Simulation summary

| Crystal | Symmetry | System | Theory | Remark | Substitution energy E_sub [eV] |
|---|---|---|---|---|---|
| Ca3PbF8 (calcium lead fluoride) | #221 | oxygen atom occupying a fluorine lattice site, 1 out of 16 | PBEsol+D3(BJ) | doubtful: it includes the strain energy of another functional's geometry | 3.5 |
| ordered Ta0.5Nb0.5C | #123 | titanium atom occupying a niobium lattice site, 1 out of 8 | DFT (PBEsol) | doubtful | -0.8 |
| hexagonal HgO | - | nitrogen atom occupying an oxygen lattice site, doped at 1 in 12, biaxially strained by -0.75% in the (0001) plane | MACE-MPA-0+D3(BJ) (machine-learned potential) | - | 3.7 |
| Bi2O2Se | I4/mmm | Hf substituting for Bi, 1 in 10 | DFT (PBE) | doubtful | -3.7 |
| BAs | - | O substituting for As in a sheet, 1 in 16 | r2SCAN meta-GGA | doubtful: it includes the strain energy of another functional's geometry | 0.1 |
| Re-Al compound Re2Al | #139 | manganese atom occupying a rhenium lattice site, 1 out of 18 | SevenNet-l3i5 (machine-learned potential) | - | 0.0 |
| Cs-Al compound CsAl3 | #22 | cadmium atom occupying an aluminum lattice site (4-fold site), 1 out of 18 | PET-OMat-S (machine-learned potential) | - | 0.0 |
| Ge2 Sb4 Se1 Te7 | #1 | tin atom occupying an antimony lattice site (site 3 of 4), 1 out of 8 | r²SCAN+rVV10 | - | -0.3 |